Computed values

When ferroelectric LiNbO3 (-3% strain along the [1-100] axis, no transverse cell relaxation) is calculated with AM05, the calculated band gap is 3.5 eV. As measured, unstrained LiNbO3 (R3c) has an optical gap of 3.8 eV (single crystal, approximate, absorption edge at 330 nm).

We ran HSE06@PBE on h-BN (+2.4% strain along the [11-20] axis, no transverse cell relaxation) and found that its calculated band gap is 4.7 eV. Measurements on unstrained BN (hexagonal, P63/mmc) find a band gap of 6.5 eV (approximate).

We ran rSCAN on ordered ZrS0.5Se1.5 in P3m1 (at the lattice parameters of Mo2SSe3) and found that its calculated band gap is 0.0 eV.

When HfSnO4 in Cm is calculated with PBE0, the calculated band gap is 5.0 eV.